| Crystal | Space group | Case | Functional | Remark | E_surf [J/m²] |
|---|---|---|---|---|---|
| Ni6In2SnSb (11-20) | P-6m2 | 4.1 Å film | HSE06 | doubtful: it includes the strain energy of another functional's geometry | 1.2 |